| Crystal | Symmetry | System | Method | Remark | Result |
|---|---|---|---|---|---|
| interstitial H in amorphous In-Si-O with an In/Si atomic ratio of 14/1 | - | 152-atom sample no. 1 | r2SCAN + transition-state theory | a learned potential made the glass; the activation energy is too high, to judge by measurements on In-Ga-Zn oxides | effective activation energy of defect diffusion, charge state +1, 100 to 400 °C 1.29 eV; log₁₀(D₀ / cm² s⁻¹) for charge state +1, 100–400 °C -1.4 |
| amorphous multicomponent oxide with In, Ga and Zn cations in a mole ratio of 2:3:1 | - | Ga atom (bonded to 4 O; 3.28 Å from the defect) at interstitial H (charge +1; as a hydroxyl; nearest metals Ga at 2.5 Å, In at 2.6 Å, Zn at 2.7 Å, In at 2.8 Å and Ga at 2.8 Å) | r²SCAN | not checked against measurements; a learned potential made the glass; without the cell's charged background, about 0.2 eV higher per unit of positive charge; with the core hole its sign may differ | Ga 1s binding energy shift in the initial-state approximation, relative to the Ga mean in the pristine film -0.15 eV; initial-state ΔBE(Ga 1s) vs. the same atom without the defect -0.22 eV |
| (101)-oriented alpha-cristobalite SiO$_2$ with a silanol number of 4.9 OH/nm2 (all single silanols) | - | reaction O-Zr(NEtMe)2(OH)* + H2O → O-Zr(NEtMe)(OH)2* + HNEtMe (co-reactant's ligand exchange; following O-H* + Zr(NEtMe)4 → O-Zr(NEtMe)3* + HNEtMe and then O-Zr(NEtMe)3* + H2O → O-Zr(NEtMe)2(OH)* + HNEtMe; the grafted Zr is bonded to one O and one OH of the surface), 1.63 nm² cell | r2SCAN+rVV10 | - | zero-point vibrational energy (ZPVE) correction to the barrier from the adsorbed state -0.07 eV; zero-point energy correction to the transition-state energy relative to the separated reactants 0.04 eV; vibrational zero-point contribution to the adsorption energy ΔE$_{ads}$ in the pre-reaction complex 0.11 eV; ZPE correction to the reaction energy from separated reactants to separated products 0.11 eV |
| indium gallium oxide (amorphous, 2 In per 1 Ga) | - | O atom (bonded to 3 In and 1 Ga; 3.09 Å from the defect) at an O vacancy holding one H (charge +1; as H on metal; the missing O was bonded to 4 In; nearest metals In at 2.0 Å, In at 2.2 Å, In at 2.3 Å, In at 2.6 Å and In at 3.6 Å) | r²SCAN | such values missed their lab check; a learned potential made the glass | ¹⁷O C_Q 1.57 MHz; EFG tensor asymmetry 0.25 |
| parallel bilayer of Bi2SeTe2 with its upper layer shifted 5/12 of the cell's long diagonal from AbCaB BcAbC stacking | - | sites lettered from the bottom, anions in capitals, AbCaB CaBcA is at 1/3 | r2SCAN+rVV10 | not checked against measurements | energy relative to AbCaB CaBcA stacking 17.85 meV per unit cell; distance from the top atomic plane of the lower layer to the bottom atomic plane of the upper layer 3.225 Å |
| uncovered (111) face of iridium | - | O atom (in CO; bonded to C) of the adsorbed product of the step CCTBA → CO* + C11H10Co2O5* (CCTBA dissociates at its Co-C bond), coverage 0.98 per nm² | r2SCAN ΔSCF on r2SCAN+rVV10 geometries | not checked against measurements; the product may have lower forms | ΔE$_B$(O 1s) + Φ(adsorbate-free surface), relative to gaseous Co2(CO)6(HC≡CtBu), O bonded to C -3.90 eV; initial-state part of the O 1s shift (relative to O bonded to C in gaseous CCTBA, after adding the adsorbate-free surface's work function) -0.88 eV; final-state (screening) part of the O 1s shift (relative to O bonded to C in gaseous CCTBA, after adding the adsorbate-free surface's work function) -3.02 eV |
| gas-phase ligand-exchange reaction SiH$_2$(CH$_3$)$_2$ + BH$_3$ → SiH$_3$CH$_3$ + BH$_2$CH$_3$ | - | - | PW6B95-D3(BJ)//ωB97X-D3(BJ) | not checked against measurements | activation enthalpy at 298 K relative to the separated reactants on the singlet surface 39.1 kJ mol⁻¹ |
| amorphous multicomponent oxide with In, Ga and Zn cations in a mole ratio of 4:2:3 | - | In atom (bonded to 6 O; to 5 O without the defect; 3.93 Å from the defect) at an O vacancy with one H 2.7 Å away (charge -1; as H on metal; the missing O was bonded to 1 In, 1 Ga and 1 Zn; the metals nearest to the vacant site are Zn at 1.8 Å, In at 1.8 Å, In at 2.8 Å, In at 2.9 Å and Ga at 3.1 Å) | r²SCAN | such values missed their lab check, which had only other elements; a learned potential made the glass; metals trap two of the electrons, and in HSE06 such forms are almost never as stable as charge +1 | ¹¹⁵In NQCC (C_Q) -133 MHz; EFG tensor asymmetry 0.45 |
| uncovered (111) face of palladium | - | C atom (in CO; bonded to O, and to 3 Pd of the surface) of reacted W(CO)6 (split into C5O5W (on Pd) and CO (on Pd)), coverage 0.95 per nm² | r2SCAN on r2SCAN+rVV10 geometries | other products may be lower | C Bader charge (ground state) 0.89 e; Bader charge on core-ionised C, counting the hole's positive charge 0.19 e; Bader electron gain ΔN of the adsorbate in response to core ionization (overestimates the transferred charge) 1.16 |
| β-Si$_3$N$_4$(0001) with 6.0 OH and 6.0 NH per nm², after Br-for-OH exchange at 0.7 per nm² | - | 1.50 nm² cell | rev-vdW-DF2//r2SCAN+rVV10 | the starting surface has a lower form | surface-modification-induced change in vacuum level relative to the electrostatic potential at the slab center -0.06 eV |
| gallium zinc oxide (amorphous, 1 Ga per 2 Zn) | - | O atom (neighbours Ga at 1.89 Å (which has 4 O), Ga at 1.92 Å (4 O), Zn at 2.04 Å (4 O), Zn at 2.06 Å (4 O)), defect-free, quenched sample 3, 1 eV broadening, energy scale calibrated to ZnO's measured peak | r2SCAN with a full core hole | such values missed their lab check; a learned potential made the glass | O K-edge absorption onset at a cross section of 0.25 Mb 533.16 eV; centroid energy of the O K-edge absorption spectrum between 528 and 548 eV 538.68 eV; O K-edge absorption peak energy (single peak) 536.0 eV |
| a free-standing (100) film of 6 cation layers cut from non-polar orthorhombic (Pbcn) Hf0.5Zr0.5O2 | - | indexed on a 4.9 × 5.7 × 5.2 Å cell, Hf and Zr in alternate planes, with 1 HF taken up on each face per 30 Å² cell | one-shot HSE06 on r2SCAN+rVV10 orbitals and geometries | not checked against measurements; the bare film is only metastable | reaction energy per HF taken up by the bare film (negative if exothermic) -2.410 eV |
| silicon (100) surface in the 2×1 reconstruction with one hydrogen atom bonded to each dimer atom | - | N atom (in C8H18N2Ni; bonded to 2 C and Ni; one of 2 alike) of the adsorbed product of the step Si-H* + Ni(iPr-amd)2 → Si-Ni(iPr-amd)* + HiPr-amd (iPr-amd = N,N'-diisopropylacetamidinato), coverage 0.85 per nm² | PBEsol ΔSCF on r2SCAN+rVV10 geometries | its lab check passed, but had no case like this; the product may have lower forms | N 1s binding energy (referenced to the vacuum level of the adsorbate-free surface, calibrated to one measured line) 402.59 eV |
| ferroelectric orthorhombic hafnium oxide | - | Hf-site Ta paired with Hf-site Mg (Ta$_\text{Hf}$–Mg$_\text{Hf}$), charge -2, spin 1/2, about C1 symmetry, nucleus: Hf with 7 O at 1.98 to 2.27 Å, 3.88 Å from the atom with the most spin | DD-PBE0 on HSE06 geometries | the electron may be partly the host's own | Voronoi spin population of the atom 0.005 electrons |
| IGZO | - | O knock-on, layered, Ga/Zn-ordered structure, axes b < a < c, bonded to 3 In and 1 Zn, 182-atom cell at 0 K, kicked about 3° off [001], 60° from pointing at a bonded neighbour, on a line that passes 1.7 Å from the Zn atom 4.1 Å ahead, one trajectory after a recoil of 14.3 eV | r²SCAN | not checked against measurements; may be off, as a trajectory didn't conserve energy well | highest potential energy of any trajectory frame, referenced to the ideal crystal 11.36 eV |
| GaN(10$\bar{1}$0) (one NH$_2$ per top Ga, one H per top N) after HCl adsorption of 1.0 nm⁻² | - | removal of one surface atom as NH3(g), 0.99 nm² cell | RPBE//r2SCAN+rVV10 | not checked against measurements; an upper bound | lowest removal energy found among the sites, with any ligands supplied by the surface -0.05 eV |
| In/Al(110) (single adatom) | - | - | transition-state theory on r2SCAN+rVV10 | this method missed its lab check on barriers | surface-diffusion hop rate per path, second-lowest-barrier direction, 25 °C 2.1 s⁻¹; surface-diffusion hop rate per path, second-lowest-barrier direction, 100 °C 520 s⁻¹; surface-diffusion hop rate per path, second-lowest-barrier direction, 250 °C 280000 s⁻¹; surface-diffusion hop rate per path, second-lowest-barrier direction, 400 °C 9.1e+06 s⁻¹ |
| 4H-silicon carbide | P6$_3$mc | N at an interstitial site paired with C-site Cl (N$_\text{i}$–Cl$_\text{C}$), 4H polytype, charge -1, spin 1/2, on the hexagonal site of C, about Cs symmetry, nucleus: Si with 4 C at 1.84 to 1.90 Å and 1 Si at 2.51 Å, 2.51 Å from the atom with the most spin, mean of 2 alike | r2SCAN on HSE06 geometries | - | Voronoi spin population of the atom 0.042 electrons |
| •C≡Si3 defect near the Al$_2$O$_3$/4H-SiC(0001) interface | - | 0.9 Å into the 4H-SiC from interface 2, the C face, (000-1), of 4H-SiC against Al2O3, total charge +1, reaction: among the atoms of C-H + H on an anion, a step that breaks C-H, C-Al, O-Al and O-H and forms C-H, C-H, O-Al, Al-O, O-Al, Al-H and Al-O | r²SCAN | one path at one site in one model; not checked against measurements | reaction energy 0.89 eV |
| theta-alumina | - | Al-site Si paired with O-site N (Si$_\text{Al}$–N$_\text{O}$), charge +1, at a 3-fold site of O, C1 symmetry | RPBE at r2SCAN's lattice | - | mean Si–O distance (defect Si to 3 O neighbours) 1.662 Å; d(N–Si) at the defect 1.717 Å |
| Si vacancy near the HfSiO$_4$/Si(001) interface | - | 4.6 Å into the Si from interface 1, the upper (001) face of Si against HfSiO4, at a site bonded to 4 Si | TASK | one site in one model; a nearby site is lower; a lower state of another sort isn't counted; not converged with the cell's size; the same calculation in HSE06 missed its lab check | E(0/-1) − E$_V$, with E$_V$ of Si 0.63 eV; E(-1/-2) − E$_V$, with E$_V$ of Si 0.93 eV |
| adsorbed SiH$_2$Cl$_2$ → adsorbed SiH$_2$Cl + adsorbed Cl on Ni/Si-terminated NiSi(111) bearing 1.9 Me-amd ligands per nm² | - | 1.54 nm² cell, Me-amd: N,N'-dimethylacetamidinate | RPBE//rev-vdW-DF2 | not checked against measurements; an adsorbed state may be short-lived; the layer rearranges into a higher form than its reference, and a lower one may exist; the search may have missed a lower arrangement of the layer | reaction energy relative to isolated adsorbed species, without coadsorbate interactions -1.83 eV |
| reaction Rh(C$_2$H$_4$)$_2$* → Rh(C$_2$H$_4$)* + C$_2$H$_4$* on Al/Rh-terminated RhAl(110) precovered with 4.0 Al(CH$_3$) per nm² | - | 1.01 nm² cell | harmonic transition-state theory on r2SCAN+rVV10//rev-vdW-DF2 | the same calculation in rev-vdW-DF2 missed its lab check on clean surfaces' barriers; the layer rearranges into a lower form than its reference | common logarithm of the rate constant of the back reaction in s⁻¹ per site, at 300 °C and unit coverages -2.4 |
| the aqueous cleavage of the Sn-O bond of SnF3-OSi(OH)3 (a cluster model of a silicate of Sn) by HF with H3O⁺ | - | 3 further explicit waters, etchant at 1 mol/L, its parts already together, a path on which the metal first binds the new group | ωB97M-V/SMD//B3LYP-D4 | this method missed its lab check; the metal has fewer neighbors than in many solids, so may react far more easily than its film; the metal may hold too few waters; ωB97M-V's barriers on metals are below measured ones; forms with a further bridge, which can be much lower, were left out | electronic part (gas phase) of the Gibbs activation barrier at 25 °C 51.5 kJ mol⁻¹; implicit-solvent correction to the activation free energy at 25 °C -12.7 kJ mol⁻¹; vibrational zero-point term in the activation Gibbs energy at T = 25 °C -7.8 kJ mol⁻¹; thermal enthalpy contribution to the Gibbs free energy of activation at 25 °C 0.7 kJ mol⁻¹; −TΔS‡ at 25 °C -0.5 kJ mol⁻¹ |